{"formula": "FePd₃", "sg": "Pmmm", "case": "(110) face, film 8.9 angstroms in thickness", "xc": "MEAM (force field)", "surface energy [J/m2]": 1.7}
{"formula": "BiIn2SbTe6", "case": "neutral In vacancy (site 2 of 2) in a sheet, 20-atom cell", "xc": "PBE", "remark": "doubtful", "work function [eV]": 4.5}